{"formula": "lead zirconate titanate 50/50", "sg": "R3m, rhombohedral", "case": "Ta(Pb) center, 3a site, CN = 9 (O), d_avg = 2.77 Å", "xc": "DD-RSH-CAM", "remark": "this charge state isn't settled", "distance between Ta and its nearest neighbor O in the +3 charge state [Å]": 1.87, "magnitude of the Ta displacement from its lattice site for defect charge +3 [Å]": 0.74, "distance between Ta and its nearest neighbor O in the +2 charge state [Å]": 1.87, "magnitude of the Ta displacement from its lattice site for defect charge +2 [Å]": 0.79, "distance between Ta and its nearest neighbor O in the +1 charge state [Å]": 1.93, "magnitude of the Ta displacement from its lattice site for defect charge +1 [Å]": 1.69}